DFT results

DFT (PBEsol) gives F6SrZn2 [C2/m] a theoretical widest DOS gap near the Fermi level EF of 4.431 eV and a theoretical E_LUMO − E_HOMO of 4.431 eV.